{"compound": "rhombohedral Cr2NiGeO6", "space_group": "No. 146", "system": "neutral vacancy on the oxygen sublattice", "method": "r2SCAN+U", "formation energy of a vacancy of the most electronegative species [eV]": 5.22, "change in net magnetic moment per vacancy [μ_B]": 0.00}